When an In atom (neighbours O at 2.06, 2.12, 2.15 and 2.16 Å; nearest metal Zn at 2.82 Å; 2.1 Å from the defect) at an O vacancy with one H 3.0 Å away (charge 0; as H on metal; the missing O was bonded to 1 In, 1 Ga and 1 Zn; the metals nearest to the vacant site are Zn at 1.7 Å, In at 2.1 Å, Ga at 2.5 Å, Zn at 3.2 Å and Zn at 3.5 Å) in a-InGaZnO₄ (cooling rate 270 K/ps) is calculated with r²SCAN (remark: a learned potential made the glass; this form is never the stable one in HSE06), the net s spin on the atom (in its PAW sphere) is 0.034 electrons, the net p spin on the atom (in its PAW sphere) is 0.043 electrons and the net d spin on the atom (in its PAW sphere) is 0.023 electrons.